NaAlSe2 (I-42d), (110) surface plane, 11.7 Å slab by MVS → electron affinity 2.15 eV
HfZrSnS6 (R3), isolated sheet, 2-layer-thick film by HSE12 → electron affinity 5.61 eV
Ba2Zn2PAsO (Cm), (010) surface, 10.1 Å film by GAM → electron affinity 2.76 eV
MgCu2SiS4 (I-42m), (100) surface, 8.1 Å film by HSE06 → electron affinity 4.44 eV
rhenium ditelluride (P-1), isolated sheet, 1-layer-thick film by rVV10 → electron affinity 3.84 eV
Cd2CuP2O8 (P-1), (001) surface plane, 6.5 Å slab by TM → electron affinity 5.28 eV
Rb2MgCl2Br2 (I4/mmm), (100) surface, 12.5 Å film by HSEsol → electron affinity 1.71 eV
CaWO4 (P2/c), (010) surface, 5.8 Å film by HSE06 → electron affinity 2.55 eV
Cs2Cd2SPo2 (C2/m), (010) surface plane, 11.8 Å slab by BLYP → electron affinity 2.49 eV
Ba2SrS3, (100) surface slab, ~11 Å thick ({110} of the parent cubic lattice), outermost Ba replaced by Pb by PBEsol → electron affinity 3.72 eV
Mg2SeTe (R-3m), (11-20) surface plane, 12.1 Å slab by SCAN → electron affinity 3.70 eV
ZrS2I2, isolated sheet by r²SCAN → electron affinity 4.58 eV